Calculated properties

* IrNbTa2 [P4_2/mmc, tetragonal]: v2-sregTM electronic DOS in a window of about ±0.4 eV centered on the Fermi energy 0.627 states/eV per atom
* clinopyroxene FeCaGe2O6 (001) surface, film thickness 5.2 Å: DFT-r2SCAN average nearest-neighbor distance ⟨dNN⟩ 1.800 angstrom, geometric slab thickness excluding atomic radii 4.662 angstrom, shortest interatomic distance 1.689 angstrom
* Ni2CoSe4 (001) surface [C2/m, monoclinic], film thickness 15.9 Å: HSEsol computed band gap 0.00 eV
* GeBiTe3 [P-1, triclinic], neutral V(Te) (6-fold site), calculated in a cell of 30 atoms: DFT (LDA) electronic DOS in a window of about ±0.4 eV centered on the Fermi energy 0.493 states/eV per atom
* NiHfGe2 [Pmn2_1, orthorhombic]: DFT (LDA) electronic DOS in a window of about ±0.2 eV centered on the Fermi energy 0.408 states/eV per atom
* Ag2SbTe2Se [Cm], neutral Se-on-Ag antisite, 36-atom cell: DFT-HSE06 (remark: doubtful: the average over energy may be far from the value at the Fermi level itself, and can even change the other way) electronic DOS in a window of about ±0.4 eV centered on the Fermi energy 0.466 states/eV per atom
* Sc2CoSi2 [P4/mbm], (100) surface, 12.2 Å film: DFT-HSE06 electronic DOS in a window of about ±0.2 eV centered on the Fermi energy 0.475 states/eV per atom
* AgAuTi4 [P4/mmm, tetragonal], neutral Ag(Ti) (next to 4 Ag and 8 Ti), calculated in a cell of 24 atoms: DFT-r2SCAN electronic DOS in a window of about ±0.4 eV centered on the Fermi energy 0.741 states/eV per atom
* Mn2FeGa [Fm-3m]: rVV10 electronic DOS in a window of about ±0.2 eV centered on the Fermi energy 1.104 states/eV per atom, Fermi-surface average of vF 1.380 10⁵ m/s, degree of spin polarisation around EF 37.21 %, maximum local spin moment 2.543 μB
* Cu3RuY4 [P4/mmm, tetragonal]: DFT (LDA) electronic DOS in a window of about ±0.2 eV centered on the Fermi energy 0.672 states/eV per atom
* Cu3Pd (100) surface [I4/mmm, tetragonal], film thickness 9.2 Å: DFT (LDA) electron work function 5.10 eV
* AlNi4, (001) surface slab, roughly 7 angstroms thick: DFT-r2SCAN (remark: doubtful: a missing or small moment may come from starting with too little spin, or none) electronic DOS in a window of about ±0.2 eV centered on the Fermi energy 1.534 states/eV per atom
* ordered K0.5Rb1.5Al2As2O [P1, triclinic]: DFT-r2SCAN average electron effective mass 0.35 m_0
* AgYSe2 (001) surface [P-42_1m, tetragonal], film thickness 4.3 Å: rSCAN electron affinity 3.52 eV
* InNi2Lu2 (100) surface [P4/mbm, tetragonal], film thickness 7.2 Å: r²SCAN+SOC (remark: doubtful) electronic DOS in a window of about ±0.2 eV centered on the Fermi energy 0.676 states/eV per atom
* ferroelectric TaLiO3, Te(Ta), dopant: Te, 7.14%: DFT-r2SCAN net μ_spin per cell 1 μB, maximum local spin moment 0.166 μB